Computed values

an O vacancy near the interface of Al2SiO5 on GaN(0001), 2.5 Å into the amorphous Al2SiO5 from interface 2, the N face, (000-1), of GaN against Al2SiO5, at a site bonded to 1 Al + 1 Si; TASK (remark: one site in one model; a metastable level in HSE06; a nearby site is lower; a lower state of another sort isn't counted; not converged with the cell's size; a lower structure may be missing; the same calculation in HSE06 missed its lab check); (+2/+1) charge transition level above the VBM of GaN: 2.05 eV
Fe on Ga's site with added H near the interface of Al2O3 on GaN(0001), 3.4 Å deep in GaN, interface 1, Ga-face (0001) GaN/Al₂O₃; HSE (remark: one site in one model; the passivant doesn't stay bonded at the defect; its depth differs with its charge; not checked against measurements); (+1/0) charge transition level above the VBM of GaN: 1.41 eV